{"formula": "Hf2TaFe8Al", "sg": "P-4m2", "case": "(001) surface", "xc": "r2SCAN meta-GGA", "surface energy [J/m²]": 2.43}
{"formula": "CrVF8", "sg": "Cmcm", "xc": "r2SCAN+U+rVV10", "remark": "the magnetic order is undecided", "largest atomic moment [μB]": 2.39, "magnetisation [T]": 0.27, "lead of parallel spins over the best other order [meV per magnetic atom]": 0.0}
{"formula": "Mo7Si3", "sg": "Pmc2_1", "xc": "r2SCAN meta-GGA", "volume [Å³ per atom]": 14.5}
{"formula": "MoB2O6", "sg": "Pmn2_1", "xc": "AFQMC on cohesion (against r2SCAN)", "correction by AFQMC to the cohesive energy [eV per atom]": -0.11}
{"formula": "Mo2O3 (molybdenum sesquioxide)", "sg": "P2_1/m", "xc": "r2SCAN+DMFT at 600 K, paramagnetic", "mass enhancement by DMFT": 1.14, "electronic heat capacity coefficient γ by DMFT, per formula unit [mJ/(mol K²)]": 1.6, "largest instantaneous local moment along one axis by DMFT [μB]": 1.59, "paramagnet's largest lasting local moment along one axis by DMFT [μB]": 0.09, "paramagnet's gap by DMFT [eV]": 0.0}
{"formula": "Tl3In2O5(OH)5", "sg": "Pmn2_1", "xc": "r2SCAN+rVV10", "energy of formation [eV per atom]": -1.21}
{"formula": "V2MoO4", "sg": "Cc", "xc": "r2SCAN+U", "remark": "the magnetic order is undecided", "largest atomic moment [μB]": 1.84, "magnetisation [T]": 0.00}
{"formula": "Cs4Au4InBi", "sg": "I-4", "xc": "HSEsol", "energy of formation [eV per atom]": -0.22}
{"formula": "InTaO2", "sg": "Pm", "xc": "r2SCAN meta-GGA", "energy of formation [eV per atom]": -2.11}
{"formula": "AgNbSiS4", "sg": "Pm", "xc": "r2SCAN+rVV10", "energy of formation [eV per atom]": -0.83}
{"formula": "U3N5", "sg": "P2_1/c", "xc": "r2SCAN meta-GGA", "volume [Å³ per atom]": 14.4}
{"formula": "Lu2SnO4", "sg": "P-1", "xc": "r2SCAN+rVV10", "volume [Å³ per atom]": 15.3}
{"formula": "Ni2Pd4Cu3", "sg": "I4/mmm", "xc": "r2SCAN meta-GGA", "volume [Å³ per atom]": 12.9}
{"formula": "Cu5FeSc2Ga3AlO13", "sg": "P3m1", "xc": "r2SCAN+U", "largest atomic moment [μB]": 3.61, "magnetisation [T]": 0.00, "lead of parallel spins over the best other order [meV per magnetic atom]": -399}
{"formula": "GeSi2P4", "sg": "I-42m", "xc": "r2SCAN+rVV10", "density [g/cm³]": 3.10, "energy above competing phases [meV/atom]": 57, "cohesive energy [eV/atom]": 4.07}
{"formula": "Ti2Co3CuIn2", "sg": "Pn-3m", "case": "double counting: fixed, bands: r2scan, kelvin: 600", "xc": "r2SCAN+DMFT at 600 K with a fixed double counting, paramagnetic", "paramagnet's gap by DMFT [eV]": 0.0, "paramagnet's largest lasting local moment along one axis by DMFT [μB]": 0.43, "largest instantaneous local moment along one axis by DMFT [μB]": 1.58}